r2SCAN with HSE06 band edges gives H_i in MgZn2O3 [Imm2] a (+/0) thermodynamic transition level above the valence band edge of 3.14 eV and a (+/0) thermodynamic transition level below the conduction band edge of 0.06 eV.

r2SCAN meta-GGA predicts that the O_i-Si_La associate in A-lanthanum oxide (remark: the host may rearrange around Si_La–O_i(-3)) has a (-/3-) thermodynamic transition level above the valence band edge of 4.25 eV.

r2SCAN+rVV10 with HSE06 band edges predicts that Sb on Sn's site in CaCdSn2Se4 [P2/m] (site 1g at 0.5 0 0.5) has a (+/0) thermodynamic transition level above the valence band edge of 0.27 eV and a (+/0) thermodynamic transition level below the conduction band edge of 0.00 eV.

HSE06 hybrid DFT predicts that C_O in monosodium phosphoramidate (NaPO3NH3) [P6_3] has a (+/0) thermodynamic transition level above the valence band edge of 2.29 eV, a (+/0) thermodynamic transition level below the conduction band edge of 4.78 eV, a (0/-) thermodynamic transition level above the valence band edge of 5.57 eV, a (0/-) thermodynamic transition level below the conduction band edge of 1.49 eV, a (-/2-) thermodynamic transition level above the valence band edge of 5.61 eV and a (-/2-) thermodynamic transition level below the conduction band edge of 1.45 eV.

HSE06 hybrid DFT gives V_S in ordered Hg0.5Zn0.5S [Cm] (site 2a: 0.44 0 0.78) a (2+/0) thermodynamic transition level above the valence band edge of 0.94 eV and a (2+/0) thermodynamic transition level below the conduction band edge of 0.58 eV.

r2SCAN meta-GGA predicts that S_O in bixbyite indium oxide (remark: the host may rearrange around S_O(+4); S_O(+4) may not be converged) has a (4+/2+) thermodynamic transition level above the valence band edge of -0.03 eV.

HSE06 hybrid DFT gives V_Ge in Ba2GeP2 [P2_1/c] (remark: further charges may be stable) a (2+/0) thermodynamic transition level above the valence band edge of 0.55 eV, a (2+/0) thermodynamic transition level below the conduction band edge of 0.39 eV, a (0/-) thermodynamic transition level above the valence band edge of 0.85 eV and a (0/-) thermodynamic transition level below the conduction band edge of 0.09 eV.

r2SCAN with HSE06 band edges gives Ga on Sr's site in SrGaTaO5 [C2/c] a (+/-) thermodynamic transition level above the valence band edge of 3.37 eV and a (+/-) thermodynamic transition level below the conduction band edge of 1.85 eV.

HSE06 hybrid DFT predicts that B on C's site next to Ge on C's site in C [Fd-3m] has a (+/0) thermodynamic transition level above the valence band edge of 0.50 eV, a (+/0) thermodynamic transition level below the conduction band edge of 4.81 eV, a (0/-) thermodynamic transition level above the valence band edge of 1.58 eV and a (0/-) thermodynamic transition level below the conduction band edge of 3.72 eV.

HSE06 hybrid DFT predicts that F on S's site in Cs2Ba3Cu2Sb2S10 [C2/m] (site 8j at 0.17 0.26 0.23) (remark: further charges may be stable) has a (+/-) thermodynamic transition level above the valence band edge of 0.91 eV, a (+/-) thermodynamic transition level below the conduction band edge of 1.50 eV, a (-/3-) thermodynamic transition level above the valence band edge of 1.75 eV and a (-/3-) thermodynamic transition level below the conduction band edge of 0.66 eV.

r2SCAN with HSE06 band edges predicts that interstitial H in PrInO3 [Pnma] (remark: 4f levels left out) has a (+/-) thermodynamic transition level above the valence band edge of 3.85 eV and a (+/-) thermodynamic transition level below the conduction band edge of 0.36 eV.

r2SCAN with HSE06 band edges predicts that Zn on S's site in ZnSc2S4 [Fd-3m] has a (2+/+) thermodynamic transition level above the valence band edge of 1.50 eV, a (2+/+) thermodynamic transition level below the conduction band edge of 0.07 eV, a (+/0) thermodynamic transition level above the valence band edge of 1.55 eV and a (+/0) thermodynamic transition level below the conduction band edge of 0.02 eV.

DD-RSH-CAM gives S_O in bismuth oxide (Bi2O3) [P2_1/c] (4e Wyckoff site, (x, y, z) = (0.07, 0.13, 0.82)) a (4+/3+) thermodynamic transition level above the valence band edge of 0.09 eV, a (4+/3+) thermodynamic transition level below the conduction band edge of 3.81 eV, a (3+/2+) thermodynamic transition level above the valence band edge of 1.33 eV, a (3+/2+) thermodynamic transition level below the conduction band edge of 2.57 eV, a (2+/0) thermodynamic transition level above the valence band edge of 1.44 eV and a (2+/0) thermodynamic transition level below the conduction band edge of 2.45 eV.

HSE06 hybrid DFT predicts that Mg_Al in Al2BiSb [I-42d] has a (0/-) thermodynamic transition level above the valence band edge of 0.03 eV and a (0/-) thermodynamic transition level below the conduction band edge of 1.24 eV.

r2SCAN meta-GGA predicts that Mg on Al's site next to Zr on Al's site in α-Al2O3 [R-3c] has a (0/-) thermodynamic transition level above the valence band edge of 5.84 eV and a (-/2-) thermodynamic transition level above the valence band edge of 7.13 eV.

r2SCAN+rVV10 with HSE06 band edges gives V_Te in Zn3Te2Se [Cc] (site 4a: 0.39 0.25 0.64) (remark: further charges may be stable) a (2+/0) thermodynamic transition level above the valence band edge of 0.89 eV and a (2+/0) thermodynamic transition level below the conduction band edge of 1.34 eV.